compound, case, theory, remark, mean energy of the majority-spin Mo d level in the conduction band (above the valence band edge) [eV], bottom of the majority-spin Mo d level in the conduction band (above the valence band edge) [eV], top of the majority-spin Mo d level in the conduction band (above the valence band edge) [eV], filling of the majority-spin Mo d level in the conduction band [%], share on Mo of the majority-spin Mo d level in the conduction band [%]
MgZnO2 (Pmc21) with Mo on 12.5% of the Mg sites (2.6×10²¹ cm⁻³), "ordered alloy, periodic array of neutral dopants, at the undoped r2SCAN lattice, site symmetry 1, no spin-orbit coupling", HSE06 on r2SCAN geometries, "not checked against measurements; the host is distorted throughout the cell; another form is close in energy, and other methods may prefer it", 5.67, 5.02, 7.13, 0.0, 55